First-principles data

Crystal  System  Theory  Remark  O–O bond length [Å]  Maximum harmonic wavenumber ν̃_max of the defect atoms, host held fixed [cm-1]  Mean QTAIM charge of those O atoms [e]
interstitial O2 in amorphous In-Zn-O (In:Zn = 5:1)  charge 0, as a triplet O2 molecule, with O bonded to no metal, and O bonded to In at 2.46 Å  DFT (r2SCAN)  a learned potential made the glass  1.217  1482  -0.07
self-trapped hole center in the peroxide configuration (q = +2) in a low-density (5.53 g/cm³) a-InGaZnO4 model  charge +2, as a peroxide ion, with O bonded to Zn at 2.02 Å, In at 2.23 Å, Zn at 2.40 Å, and O bonded to Zn at 2.11 Å, Ga at 2.12 Å, Zn at 2.21 Å  DFT (r2SCAN)  a learned potential made the glass; the holes would rather be in the valence band  1.506  835  -0.71
interstitial O2 in amorphous In-Ga-O (In:Ga = 1:1)  net charge 0, triplet molecular O2, not bound to a metal through either O  DFT (r2SCAN)  a learned potential made the glass  1.212  1533  -0.06
O at an interstitial site in amorphous In-Ga-Zn oxide (In:Ga:Zn = 2:1:3 at. ratio)  charge 0, as a peroxide ion, with O bonded to Ga at 1.91 Å, In at 2.38 Å, and O bonded to Zn at 2.01 Å, Zn at 2.02 Å, Zn at 2.15 Å  DFT (r2SCAN)  a learned potential made the glass  1.481  873  -0.69
O at an interstitial site in amorphous In-Ga-Zn oxide (In:Ga:Zn = 1:1:2 at. ratio)  charge 0, as a peroxide ion, with O bonded to Ga at 1.97 Å, Ga at 2.05 Å, and O bonded to Ga at 1.92 Å, Zn at 1.95 Å  DFT (r2SCAN)  a learned potential made the glass  1.469  908  -0.71
peroxo species hosting self-trapped holes (charge state +2) in the amorphous phase of Ga2O3  charge +2, as a peroxide ion, with O bonded to Ga at 1.96 Å, Ga at 2.07 Å, and O bonded to Ga at 1.91 Å, Ga at 2.02 Å  DFT (r2SCAN)  a learned potential made the glass  1.529  815  -0.71